First-principles data

Crystal, Symmetry, Theory, Lowest zone-center optical phonon frequency (negative if imaginary) [cm^-1]
Cd2Sn2AsSb3, C2, GAM, 37.98